Q: What does r2SCAN+rVV10 give for C₂H₈Cl₅Hg₂N (space group P2₁/c)?
A: The effective electron mass at 16° to the a* axis is 0.60 m₀, the effective electron mass at 16° to the c direction is 0.82 m₀ and the m_e* along b is 1.0 m₀.